We ran r2SCAN meta-GGA on Mg on C's site in C (Fd-3m) (charge -2) and found that its d_Mg–C (4 nearest C) is 1.83 Å and its spring constant along the Mg–C axis for each of the 4 nearest C atoms is 24.8 eV/Å².